Crystal	Case	Method	Remark	Result
α-cristobalite SiO2(101) with 4.9 F per nm², after adsorbing 0.6 HF per nm²	reaction HF(g) → HF(surface, split or whole), 1.63 nm² cell	rev-vdW-DF2//r2SCAN+rVV10	not checked against measurements; a rebuilt layer, which a real surface needn't reach	integral reaction energy at this coverage, averaged from zero coverage -0.39 eV
H-terminated Si(110) (one H per top Si atom) with 2.4 HF per nm² adsorbed	reaction HF(g) → HF(surface, split or whole), 1.25 nm² supercell	RPBE//r2SCAN+rVV10	r2SCAN+rVV10 missed its lab check on metals; a rebuilt layer, which a real surface needn't reach	integral reaction energy at this coverage, averaged from zero coverage -0.67 eV; mean reaction energy between 1.6 nm⁻² and this coverage -0.74 eV
Cu(110) + 11.2 H/nm² (adsorbed on the bare surface)	reaction 1/2 H2(g) → H(surface), 0.72 nm² supercell	rev-vdW-DF2//r2SCAN+rVV10	r2SCAN+rVV10 missed its lab check	integral reaction energy at this coverage, averaged from zero coverage -0.17 eV; mean reaction energy between 8.4 nm⁻² and this coverage -0.20 eV
originally bare (10-10) face of wurtzite-type ZnO after uptake of 1.5 HF molecules per square nanometer	reaction HF(g) → HF(surface, split or whole), 1.34 nm² supercell	r2SCAN+rVV10	not checked against measurements	integral reaction energy at this coverage, averaged from zero coverage -1.75 eV; mean reaction energy between 0.7 nm⁻² and this coverage -1.96 eV
MoS2 nanosheet one layer thick, carrying 11.5 Cl adatoms per square nanometre	reaction 1/2 Cl2(g) → Cl(surface), 1.40 nm² supercell	HSE06//r2SCAN+rVV10	not checked against measurements; a rebuilt layer, which a real surface needn't reach	integral reaction energy at this coverage, averaged from zero coverage 0.30 eV; mean reaction energy between 8.6 nm⁻² and this coverage 0.09 eV
Rh(111) + 8.0 H/nm² (adsorbed on the bare surface)	reaction 1/2 H2(g) → H(surface), 0.75 nm² supercell	RPBE//r2SCAN+rVV10	r2SCAN+rVV10 missed its lab check; its electronic state is in doubt; r2SCAN+rVV10's magnetism here may be an artefact	integral reaction energy at this coverage, averaged from zero coverage -0.35 eV; mean reaction energy between 5.4 nm⁻² and this coverage -0.32 eV
Ru(10-10) + 26.2 O/nm² (adsorbed on the bare surface)	reaction O(g) → O(surface), 0.92 nm² supercell	RPBE//r2SCAN+rVV10	r2SCAN+rVV10 missed its lab check; a rebuilt layer, which a real surface needn't reach; r2SCAN+rVV10's magnetism here may be an artefact	integral reaction energy at this coverage, averaged from zero coverage -4.15 eV
4H-SiC(0001), with one H on each top Si atom, after adsorbing 2.0 HCl per nm²	reaction HCl(g) → HCl(surface, split or whole), 0.98 nm² supercell	r2SCAN+rVV10	this method missed its lab check on metals; a rebuilt layer, which a real surface needn't reach; on the hexagonally stacked one of this polytype's two terraces	integral reaction energy at this coverage, averaged from zero coverage -0.59 eV; mean reaction energy between 1.0 nm⁻² and this coverage -1.55 eV
rearranged OH-terminated amorphous InGaZnO4 with 0.9 OH/nm² replaced by F	reaction OH(surface) + HF(g) → F(surface) + H2O(g), 1.16 nm² supercell	rev-vdW-DF2//r2SCAN+rVV10	not checked against measurements; one patch of a glass that a learned potential made	integral reaction energy at this coverage, averaged from zero coverage -0.35 eV
W(110) + 14.2 O/nm² (adsorbed on the bare surface)	reaction O(g) → O(surface), 0.85 nm² supercell	RPBE//r2SCAN+rVV10	r2SCAN+rVV10 missed its lab check	integral reaction energy at this coverage, averaged from zero coverage -6.43 eV
clean TiN(100) surface after uptake of 1.4 O atoms/nm²	reaction 1/2 O2(g) → O(surface), 0.71 nm² supercell	r2SCAN+rVV10	not checked against measurements; a rebuilt layer, which a real surface needn't reach	integral reaction energy at this coverage, averaged from zero coverage -3.27 eV
hydroxylated anatase TiO2 (001) (4.7 terminal OH nm⁻²) loaded with 0.8 HF nm⁻²	reaction HF(g) → HF(surface, split or whole), 1.28 nm² supercell	HSE06//r2SCAN+rVV10	not checked against measurements; a rebuilt layer, which a real surface needn't reach	integral reaction energy at this coverage, averaged from zero coverage -1.07 eV
Ir(111) + 15.7 N/nm² (adsorbed on the bare surface)	reaction NH3(g) → N(surface) + 3/2 H2(g), 0.76 nm² supercell	r2SCAN+rVV10	this method missed its lab check; a rebuilt layer, which a real surface needn't reach	integral reaction energy at this coverage, averaged from zero coverage 1.65 eV
Al(110) + 2.2 F/nm² (adsorbed on the bare surface)	reaction 1/2 F2(g) → F(surface), 0.90 nm² supercell	r2SCAN+rVV10	this method missed its lab check	integral reaction energy at this coverage, averaged from zero coverage -4.54 eV; mean reaction energy between 1.1 nm⁻² and this coverage -4.52 eV
Si0.5Ge0.5(100) with 19.6 O atoms per nm² adsorbed onto its 2×1 phase of doubly H-occupied dimers (one H on each atom)	reaction 1/2 O2(g) → O(surface), 1.23 nm² supercell	rev-vdW-DF2//r2SCAN+rVV10	r2SCAN+rVV10 missed its lab check on metals; a rebuilt layer, which a real surface needn't reach; one random arrangement of the alloy	integral reaction energy at this coverage, averaged from zero coverage -3.61 eV; mean reaction energy between 13.1 nm⁻² and this coverage -3.44 eV
initially bare C-type (bixbyite) In2O3(111) after HBr adsorption to a surface coverage of 10.1 per square nanometer	reaction HBr(g) → HBr(surface, split or whole), 1.78 nm² supercell	HSE06//r2SCAN+rVV10	not checked against measurements; a rebuilt layer, which a real surface needn't reach	integral reaction energy at this coverage, averaged from zero coverage -1.29 eV; mean reaction energy between 6.8 nm⁻² and this coverage -0.66 eV
Pt(111) + 7.5 O/nm² (adsorbed on the bare surface)	reaction H2O(g) → O(surface) + H2(g), 0.80 nm² supercell	rev-vdW-DF2//r2SCAN+rVV10	r2SCAN+rVV10 missed its lab check; a rebuilt layer, which a real surface needn't reach; r2SCAN+rVV10's magnetism here may be an artefact	integral reaction energy at this coverage, averaged from zero coverage 1.39 eV
initially bare monoclinic ZrO2(-111), after replacing 5.3 O per nm² by S	reaction O(surface) + H2S(g) → S(surface) + H2O(g), 1.33 nm² cell	rev-vdW-DF2//r2SCAN+rVV10	not checked against measurements	integral reaction energy at this coverage, averaged from zero coverage 0.16 eV; mean reaction energy between 3.0 nm⁻² and this coverage 0.48 eV
AlN(0001) (initially 0.75 ML NH2 + 0.25 ML NH3 filling the Al top sites) with 6.0 Cl atoms per nm² in place of NH2	reaction NH2(surface) + 1/2 Cl2(g) → Cl(surface) + 1/2 N2(g) + H2(g), 1.00 nm² supercell	rev-vdW-DF2//r2SCAN+rVV10	not checked against measurements; a rebuilt layer, which a real surface needn't reach; the polar slab has an unscreened field	integral reaction energy at this coverage, averaged from zero coverage -0.86 eV
F-substituted a-HfO2, 0.8 of the initial 6.7 OH per nm² exchanged for F	reaction OH(surface) + HF(g) → F(surface) + H2O(g), 1.20 nm² supercell	RPBE//r2SCAN+rVV10	not checked against measurements; one patch of a glass that a learned potential made	integral reaction energy at this coverage, averaged from zero coverage -0.79 eV
initially bare α-Al2O3(0001), after replacing 10.2 O per nm² by 2 F each	reaction O(surface) + 2 HF(g) → 2 F(surface) + H2O(g), 1.37 nm² cell	HSE06//r2SCAN+rVV10	not checked against measurements; a rebuilt layer, which a real surface needn't reach	integral reaction energy at this coverage, averaged from zero coverage -1.90 eV; mean reaction energy between 7.3 nm⁻² and this coverage -1.33 eV
clean InP(110) surface after uptake of 2.7 H atoms/nm²	reaction 1/2 H2(g) → H(surface), 1.47 nm² supercell	RPA@PBEsol//r2SCAN+rVV10	r2SCAN+rVV10 missed its lab check on metals	integral reaction energy at this coverage, averaged from zero coverage -0.08 eV
GaN(0001) (initially 0.75 ML OH + 0.25 ML H2O filling the Ga top sites) with 5.7 Cl atoms per nm² in place of OH	reaction OH(surface) + HCl(g) → Cl(surface) + H2O(g), 1.05 nm² supercell	RPBE//r2SCAN+rVV10	not checked against measurements; a rebuilt layer, which a real surface needn't reach; the polar slab has an unscreened field; the starting surface has a lower form	integral reaction energy at this coverage, averaged from zero coverage -0.40 eV; mean reaction energy between 2.9 nm⁻² and this coverage -0.41 eV
Ni(100) + 12.5 H/nm² (adsorbed on the bare surface)	reaction H(g) → H(surface), 0.96 nm² supercell	rev-vdW-DF2//r2SCAN+rVV10	r2SCAN+rVV10 missed its lab check; its electronic state is in doubt	integral reaction energy at this coverage, averaged from zero coverage -2.95 eV